Computed values

r2SCAN+rVV10//rev-vdW-DF2 run on solid W(C6H6)2, molecular crystal, space group Pa-3, 4 formula units per primitive cell, hypothetical packing copied from the Cr analogue (remark: the same calculation in rev-vdW-DF2 missed its lab check on differences between like compounds; melting and decomposition are ignored; the crystal wasn't fully relaxed) finished: log10 of the vapor pressure in Pa (25 °C) = -3.9, log10 of the vapor pressure in Pa (100 °C) = -0.3, log10 of the vapor pressure in Pa (150 °C) = 1.4, log10 of the vapor pressure in Pa (200 °C) = 2.7, sublimation temperature at a vapor pressure of 1 Torr = 449 K
HSE06 run on beta-Si3N4 (space group #176), point defect As_N, charge +1, spin 1/2, on the N site with 3 Si at a mean 1.73 Å, about C3h symmetry, nucleus: Si with 4 N at 1.72 to 1.74 Å, 3.98 Å from the atom with the most spin, mean of 6 alike (remark: this charge is never the stable one; the isotropic part lacks core polarization) finished: isotropic ²⁹Si hyperfine coupling a = -0.74 MHz, axial ²⁹Si hyperfine coupling b (A∥ = a + 2b) = -0.20 MHz
DD-PBE0 on HSE06 geometries run on quartz (SiO2) (space group #154), Ge_Si-Ge_Si, charge -1, spin 1/2, about C1 symmetry, nucleus: O with 1 Si at 1.60 Å and 1 Ge at 1.75 Å, 3.31 Å from the atom with the most spin (remark: this charge is never the stable one) finished: isotropic ¹⁷O hyperfine coupling a = -38.8 MHz, axial ¹⁷O hyperfine coupling b (A∥ = a + 2b) = -2.07 MHz, quadrupole coupling eQVzz/h of ¹⁷O = -6.72 MHz, net spin on the atom (in its Voronoi cell) = 0.034 electrons
r2SCAN-D4/SMD//B3LYP-D4 run on aq. reaction producing PH3 + GaF(OH)2(H2O) from HF + Ga(OH)2(PH2)(H2O), purely implicit solvation in pure water, undissociated molecules at 1 M (remark: checked against only a few measurements; the continuum hydrates HF too weakly) finished: Gibbs energy of reaction at 25 °C = -60.1 kJ/mol
RPBE//rev-vdW-DF2 run on surface reaction CH2CHCCH_ads → CH2CHCC_ads + H_ads on RhAl(110), Al/Rh termination finished: activation barrier from the adsorbed reactant = 0.98 eV, energy of the transition state relative to the gas-phase reactant = -0.21 eV
ωB97M-V//ωB97X-D3(BJ) run on the gas-phase dissociation SnEt2Cl2⁺ → SnEt2Cl + Cl⁺ (remark: not checked against measurements) finished: dissociation energy at 0 K = 7.97 eV
rev-vdW-DF2 run on 5-layer stack of MoS2 in AbA BcB CbC BaB AbA stacking, stacking sequence read from the bottom up, capital letters denote anions (remark: not checked against measurements) finished: mean electrostatic potential at layer 2's atoms minus layer 1's (from the bottom) = -53.1 mV, mean electrostatic potential at layer 3's atoms minus layer 2's (from the bottom) = -1.2 mV, mean electrostatic potential at layer 4's atoms minus layer 3's (from the bottom) = -61.9 mV, mean electrostatic potential at layer 5's atoms minus layer 4's (from the bottom) = -10.3 mV
r2SCAN+rVV10 run on Mo(110)-(2×1) with 0.5 ML of O in threefold hollow sites, N atom (bonded to 2 N, and to 2 Mo of the surface) of intact adsorbed benzotriazole, areal coverage of 0.89 per square nanometer finished: shortest bond length N-N = 1.34 Å, longest bond length N-N = 1.36 Å, shortest bond length N-Mo (to the surface) = 2.11 Å, longest bond length N-Mo (to the surface) = 2.65 Å, height above the adsorbate-free surface's top heavy atom = 0.7 Å